Calculated properties

We ran CCSD(T)//ωB97X-D3(BJ) on OsOCl⁺ formation from gas-phase OsOCl2 (e⁻ + OsOCl2 → OsOCl⁺ + Cl + 2e⁻) (remark: not checked against measurements; some of this molecule's thresholds have a large triples correction; includes a large, rough spin-orbit shift; a ground state's spin is unsure) and found that its thermodynamic threshold energy at 0 K is 13.05 eV.